DFT results

1. GaSc6S4 (Cmcm, #63): r2SCAN Sc–S nearest-neighbor distance 2.51 Å, Sc–Ga nearest-neighbor distance 2.77 Å
2. Pd2USi2 (I4/mmm, #139): r2SCAN mean Bader basin volume V_Bader of U 20.6 Å³, mean Bader basin volume V_Bader of Pd 17.7 Å³, mean Bader basin volume V_Bader of Si 15.0 Å³
3. Zn5Mo4 (I4/mmm, #139): r2SCAN real part ε1 of the complex permittivity for 633 nm light 6.6, ε2 at 633 nm 23
4. RaEuHfZrO6 (F-43m): r2SCAN Eu-site μ_spin magnitude (incl. SOC) 6.86 Bohr magnetons, total spin magnetic moment with spin-orbit coupling 6.98 μB per formula unit
5. SnAgH2F8 (P-1, #2): r2SCAN+rVV10 effective density of states at the valence band edge at 300 K 1.5e+21 cm⁻³, splitting between the top valence band and the next same-spin band 0.18 eV
6. Zr2PS2 (R-3m, #166): r2SCAN+rVV10 interband contribution to ε2 at 3 eV 7.8, interband contribution to ε2 at 5 eV 11
7. Sr2Mn(CO3)F5 (P21/c): r2SCAN+U m*_DOS (electrons) 7.0 m_e, conduction band effective density of states Nc at 300 K 4.7e+20 cm⁻³, energy of the next same-spin conduction band above the lowest conduction band 0.00 eV, separation between Ec↑ and Ec↓ 2.13 eV, hole eff. mass 6.4 m_e, valence-band density-of-states effective mass 3.6 m_e
8. Mg2Be3(PO4)3(OH)·6H2O (P63, #173): r2SCAN elastic constant C11 121 GPa, elastic constant C12 42.8 GPa, elastic constant C13 22.9 GPa, elastic constant C33 129 GPa, elastic constant C44 33.2 GPa